Calculated properties

When an H atom (neighbours Zn at 1.59 Å (which has 3 O), Ga at 1.87 Å (3 O); nearest O at 2.40 and 2.78 Å; H at 2.19 Å) at an O vacancy holding two H (charge 0; as two H on metals; the missing O was bonded to 2 Ga and 1 Zn; nearest metals Ga at 1.8 Å, Ga at 1.9 Å, Zn at 2.4 Å, Zn at 2.6 Å and Ga at 3.4 Å) in Ga-Zn-O in the amorphous phase (Ga:Zn at. ratio 1:1) is calculated with HSE06 on r2SCAN geometries (remark: such values missed their lab check, which had only other elements; a learned potential made the glass; includes a lasting rearrangement of the glass), the nuclear quadrupole coupling constant C_Q of ²H is 0.072 MHz and the electric field gradient asymmetry parameter is 0.25.

We ran DFT (r2SCAN) on an H atom (of a hydroxyl; nearest O at 0.965 and 2.49 Å; its O has Zn at 1.93 Å (which has 4 O), In at 2.22 Å (7 O)) at interstitial H (charge -1; as a hydroxyl; nearest metals Zn at 2.5 Å, In at 2.6 Å, Zn at 2.9 Å, In at 2.9 Å and Zn at 3.4 Å) in non-crystalline In–Ga–Zn oxide with [In]:[Ga]:[Zn] = 1:1:4 (remark: such values missed their lab check, which had only other elements; a learned potential made the glass; metals trap two of the electrons, and in HSE06 such forms are almost never as stable as charge +1; includes a lasting rearrangement of the glass) and found that its nuclear quadrupole coupling constant C_Q of ²H is 0.306 MHz and its electric field gradient asymmetry parameter is 0.07.

When an H atom (of a hydroxyl; nearest O at 0.973 and 1.96 Å; its O has Ga at 1.90 Å (which has 3 O), Ga at 1.94 Å (5 O)) at interstitial H (charge -1; as a hydroxyl; nearest metals Ga at 2.5 Å, Ga at 2.6 Å, In at 2.8 Å, In at 3.0 Å and In at 3.1 Å) in In-Ga-O in the amorphous phase (In:Ga at. ratio 1:2) is calculated with HSE06 on r2SCAN geometries (remark: such values missed their lab check, which had only other elements; a learned potential made the glass; metals trap two of the electrons, and in HSE06 such forms are almost never as stable as charge +1; includes a lasting rearrangement of the glass), the nuclear quadrupole coupling constant C_Q of ²H is 0.265 MHz and the electric field gradient asymmetry parameter is 0.09.

When an H atom (neighbours Zn at 1.62 Å (which has 3 O), In at 2.11 Å (6 O); nearest O at 2.48 and 2.64 Å) at an O vacancy with one H 2.2 Å away (charge -1; as H on metal; the missing O was bonded to 2 Ga and 1 Zn; the metals nearest to the vacant site are Ga at 1.6 Å, Ga at 1.6 Å, Zn at 2.1 Å, Ga at 3.2 Å and Zn at 3.4 Å) in amorphous InGaZnO4 quenched at 3 K/ps is calculated with HSE06 on r2SCAN geometries (remark: such values missed their lab check, which had only other elements; a learned potential made the glass; metals trap two of the electrons, and in HSE06 such forms are almost never as stable as charge +1), the nuclear quadrupole coupling constant C_Q of ²H is 0.046 MHz and the electric field gradient asymmetry parameter is 0.41.